compound; method; remark; 0 K thermochemical limit for the reaction [eV]
the gas-phase dissociative ionization e⁻ + MnEt(CO)4 → MnEt(CO)3 + CO⁺ + 2 e⁻; B2GP-PLYP-D3(BJ)//ωB97X-D3(BJ); not checked against measurements; 15.81